## Rb2YPaSe4 (space group P2/m)
r²SCAN+rVV10 results
magnetic moment: 0.00 μ_B/atom